Q: What does PET-OMat-S (machine-learned potential) give for trigonal NbTa₄Mo [P3m1, no. 156]?
A: The compression modulus is 192 GPa.

Task: estimate the HISS+SOC result for LiCu2VSe4 [P-42m].
Answer: electron effective mass 2.32 m_e

Task: estimate the AK13 result for cubic CsCu [Pm3̄m, no. 221] (at the lattice parameters of CsAu).
Answer: calculated E_g (direct) 1.313 eV

Q: What does GGA-PBEsol give for orthorhombic Ta₂W₂CN₃ [Pmm2, no. 25]?
A: The calculated E_g is 0.0 eV.

Q: What does PBEsol+DMFT give for tetragonal Sc₂Pd₂PBiO₂ [P4mm, no. 99]?
A: The maximum long-time d-shell magnetic moment in the paramagnetic phase is 0.043 μ_B, the max. d-shell μ_inst is 0.766 μ_B and the ratio of the quasiparticle effective mass to the band mass is 1.026.

Q: What does optB86b-vdW give for hexagonal Hf₄CuGaC₂ [P6̄m2, no. 187]?
A: The DOS near E_F (about ±0.2 eV) is 0.495 states/eV per atom.

Task: estimate the LDA result for monoclinic MgPb₃S₄ [C2/m, no. 12].
Answer: atomic volume 23 Å^3/atom

Q: What does LDA give for trigonal Rh₃Ag₂Sb [P3̄m1, no. 164] (ε_biax = +2.4% in the (0001) plane)?
A: The calculated E_g is 0.0 eV.